DFT results

At the r²SCAN+rVV10 level, the reaction GeH4(g) → GeH3* + H* (dissociative adsorption) at neighbouring atoms of two dimers in one row (bare Ge and bare Ge) on clean Si(001)-(2×1) (surface cell area 2.36 nm²) shows a Ge-Ge distance at the transition state (a bond that the reaction forms) of 2.93 Å, a H-Ge distance at the transition state (a bond that the reaction forms) of 1.76 Å, a Ge-H distance at the transition state (a bond that the reaction breaks) of 1.80 Å and a lower bound on the transition state's imaginary frequency of 298 cm-1.

According to rev-vdW-DF2, NH adsorbed on Mo(321) (remark: this method missed its lab check) has a formation energy (against NH3(g) and H2(g)) of -1.36 eV.

At the transition-state theory on ωB97M-V//r²SCAN+rVV10 level, the reaction [C5H7O2]* + HfCl4 → Cl* + [C5H7O2]HfCl3 at a full inhibitor layer of acetylacetone (enol) (bound by Hacac + NH2* → C5H7O2* + NH3; 3.4 per nm²), less one molecule per cell, on a-Si3N4 surface bearing 4.3 NH2 groups and 4.3 NH groups per nm² (in-plane cell area 1.16 nm², pressure of the gas 10 Pa) (remark: not checked against measurements; an unconfirmed saddle; its edge-sharing tetrahedra may be unusually reactive; one patch of a glass that a learned potential made; the slab has a lower form; with estimated vibrations) shows a log10 of the rate constant of the reaction from the adsorbed state in s⁻¹ (250 °C) of -6.3.

At the PBEsol on r²SCAN geometries level, gold diffusion via vacancies in CoSi2 (Fm-3m, No. 225) (substitutional on the Si site, paired with V_Si) (remark: not checked against measurements; activation energies built on it missed their lab check) shows a migration barrier (in all three dimensions) of 1.46 eV and a top of the highest hop in which the guest moves (above the lowest guest-vacancy pair) of 1.31 eV.

According to DD-PBE0 on HSE06 geometries, the chlorine-vacancy pair (Cl_C–Vac_Si) in 4H-CSi (P6_3mc, No. 186) (4H polytype, charge +1, spin 1, on the hexagonal site of Si and the quasi-cubic site of C, about Cs symmetry, nucleus: Si with 4 C at 1.83 to 1.91 Å, 1.83 Å from the atom with the most spin, mean of 4 alike) (remark: the isotropic part lacks core polarization) has an isotropic ²⁹Si hyperfine coupling a of 10.5 MHz and an axial ²⁹Si hyperfine coupling b (A∥ = a + 2b) of -0.50 MHz.

At the RPBE//rev-vdW-DF2 level, CHOH* → COH* + H* on the Mo/N-terminated β-Mo2N(001) surface (remark: not checked against measurements; the program warned about an electronic state) shows a reaction energy (each species adsorbed separately) of -0.48 eV.

According to r²SCAN+rVV10, a single Pd atom adsorbed on clean TiN(111) with Ti as the outermost layer (non-reacted adsorption configuration) (remark: this method missed its lab check; the program warned about an electronic state; the slab's magnetism may be an artefact) has a binding energy against the free atom (positive if bound) of 5.01 eV.

At the r2SCAN meta-GGA level, an O atom (bonded to 1 In, 1 Ga and 1 Zn; 2.75 Å from the defect) at interstitial H (charge +1; as a hydroxyl; nearest metals In at 2.7 Å, In at 2.8 Å, In at 2.9 Å, In at 2.9 Å and In at 3.0 Å) in amorphous In-Ga-Zn oxide (In:Ga:Zn = 2:3:1) (remark: not checked against measurements; a learned potential made the glass; without the cell's charged background, about 0.2 eV higher per unit of positive charge; with the core hole its sign may differ) shows an initial-state O 1s binding-energy shift (relative to its element's mean in the defect-free film) of -0.38 eV and an initial-state O 1s binding-energy shift (relative to the same atom without the defect) of 0.07 eV.